First-principles data

[r2SCAN] ZnRh4Y2Ge3 (P-4m2, tetragonal): n(Ge 4s) per atom summed over filled states = 1.4, Ge 4s-band center vs. EF (occupied states) = -9.52 eV, n(Ge 4p) per atom summed over filled states = 2.9, Ge 4p-band center vs. EF (occupied states) = -3.74 eV
[r2SCAN] Zr3Ni7As4 (C2/m): n(As 4p) per atom summed over filled states = 3.9, As 4p-band center vs. EF (occupied states) = -5.08 eV
[r2SCAN] MgLa2Ge6 (C2/m, monoclinic): n(Ge 4p) per atom summed over filled states = 2.8, Ge 4p-band center vs. EF (occupied states) = -3.05 eV
[r2SCAN] CaKRbF4 (I4mm, tetragonal): n(Rb 4p) per atom summed over filled states = 6.0, DOS-weighted average of E − E_VBM over occupied Rb 4p states = -7.21 eV, n(K 3p) per atom summed over filled states = 6.0, DOS-weighted average of E − E_VBM over occupied K 3p states = -10.13 eV, n(F 2p) per atom summed over filled states = 5.8, DOS-weighted average of E − E_VBM over occupied F 2p states = -0.74 eV